Computed values

When an SnS-type monolayer of SnS (at +2% strain along the armchair axis with the other axis held, in a form with the polar displacement turned along the zigzag axis, on the polar form's lattice) is calculated with DFT (LDA) (remark: not checked against measurements), the E<sub>tot</sub> w.r.t. the polar form is 7.46 meV per 4-atom cell.

When monolayer SnSe (SnS type) (+4% in-plane biaxial strain, no polar off-centering, same unit cell as the polar structure) is calculated with DFT (LDA) (remark: not checked against measurements), the E<sub>tot</sub> w.r.t. the polar form is 27.58 meV per 4-atom cell.